Computed values

| Formula | Space group | Case | Method | Remark | Result |
|---|---|---|---|---|---|
| the intermediate in the aqueous oxidation of the Si-Si bond of Si(SiH3)(CH3)(OH)-SiH3 (a cluster model of silicon with carbon) by peracetic acid | - | 3 further explicit waters, etchant at 1 mol/L, multistep oxidation; at this point: adduct | ωB97M-V/SMD//B3LYP-D4 | - | Si(central)–Si(leaving) Wiberg index 0.94; net atomic charge of the silicon centre from intrinsic atomic orbitals 0.84 e; leaving Si atom charge (IAO) 0.37 e |
| wurtzite GaN | P63mc | interstitial Rh, in its lowest form at each charge | DD-r2SCAN | not checked against measurements | charge-state -1 relaxation volume, Fermi level pinned to the valence band edge 21.4 Å^3; Ω_rel for q = -1 with E_F at the conduction-band minimum 15.4 Å^3; gradient of formation energy against tensile biaxial strain, (001) plane, charge -1, p-type limit (E_F at VBM) -444 meV/%; rate of change of the formation energy with uniaxial-stress tensile strain along [100], q = -1, Fermi energy at the valence band edge, lowest value over orientations -183 meV/%; max. dE_f/dε over orientations (uniaxial stress ∥ [100], tensile ε > 0, q = -1, E_F = E_VBM) -81 meV/% |
| gas-phase reaction [Mg(CF3)2]2 → 2 Mg(CF3)2 | - | - | PBE0-D3(BJ) | not checked against measurements; a species has a lower, rearranged form | 298 K dissociation enthalpy 173.0 kJ/mol; entropy of reaction at 298 K and 1 bar 188 J/(mol K) |
| gaseous GaH2Cl | - | name: chlorodihydridogallium | B2GP-PLYP-D3(BJ)//ωB97X-D3(BJ) | - | VIE 11.04 eV |
| In-P scission by HOAc (aqueous, InP modeled as the cluster In(OH)₂(H₂O)-PH₂) | - | 3 further explicit waters, etchant at 1 mol/L, a path on which the metal first binds the new group | LC-ωPBE-D3(BJ)/SMD//B3LYP-D4 | this method missed its lab check; in ωB97M-V/SMD it lies below a neighboring minimum, so is no barrier from that side; includes the metal's uptake of water; the metal may hold too few waters | ΔG(isolated reactants → In–P cleavage TS4) at 25 °C -3.5 kJ/mol |
| β-Ga₂O₃ | - | gallium-site vacancy neighboring fluorine substituting for oxygen, in its lowest form at each charge | DD-r2SCAN | not checked against measurements | (0/1-) charge transition level above the VBM 1.85 eV; shift per unit pressure of the (0/-1) defect level measured from the valence band edge, E_T − E_V -14 meV/GPa; d[E_C − ε(0/-1)]/dP 59 meV/GPa |
| the gas-phase reaction BMe2 → BMe + Me | - | - | ωB97M-V//PBE0-D3(BJ) | not checked against measurements | ΔH_diss(298 K) of the bond 307.4 kJ/mol; Gibbs free energy change of the reaction at 298 K and 1 bar 270 kJ/mol; Gibbs free energy change of the reaction at 500 K and 1 bar 243 kJ/mol; Gibbs free energy change of the reaction at 700 K and 1 bar 216 kJ/mol |
| cubic gallium arsenide GaAs | F4̄3m | Be substituting for Ga at the Ga core of a 90° Shockley partial, Burgers vector 1/6⟨112⟩, line along ⟨110⟩, glide plane (111), core structure: glide set, with the double-period reconstruction, one defect per 16.0 Å of line | HSE06 on r2SCAN geometries | the same calculation in r2SCAN missed its lab check in Si; includes the potential of a charged line, which depends on the cell | dislocation binding energy for a Fermi level 0.45 eV above the valence band maximum, positive if attractive 0.63 eV; dislocation binding energy for a Fermi level 1.19 eV above the valence band maximum, positive if attractive -0.23 eV |
| clean Cu(110) surface after uptake of 11.2 F atoms/nm² | - | reaction F(g) → F(surface), 0.72 nm² cell | RPBE//r2SCAN+rVV10 | r2SCAN+rVV10 missed its lab check; a rebuilt layer, which a real surface needn't reach | average reaction energy from zero to this coverage -3.46 eV |
| gas-phase reaction TaCl3(OH)2 → TaCl3(OH) + OH | - | - | ωB97M(2)//PBE0-D3(BJ) | not checked against measurements | ΔH_diss(298 K) of the bond 440.4 kJ/mol |
| the reaction Mo(CO)6(g) → Mo(s) + 6 CO(g) | - | - | rev-vdW-DF2 | this method missed its lab check, putting depositions too far uphill | electronic energy change of the reaction, ΔE 5.08 eV; free energy of reaction, ΔG_r, at 200 °C and a partial pressure of 1 bar for each gas 1.32 eV; free energy of reaction, ΔG_r, at 300 °C and a partial pressure of 1 bar for each gas 0.61 eV; free energy of reaction, ΔG_r, at 400 °C and a partial pressure of 1 bar for each gas -0.10 eV |
| an adlayer of atomic N on Si-terminated HfSi(210) (axes b < c < a) | - | 1.07 nm² cell | rev-vdW-DF2 | the surface itself rearranges; lies above a mixture of thinner and denser layers in rev-vdW-DF2; may be far too high, as forms that rebuild the surface were set aside | Φ at 15.0 adsorbates per nm² 4.97 eV; average Bader charge per adsorbate at a coverage of 15.0 nm⁻² -1.94 e |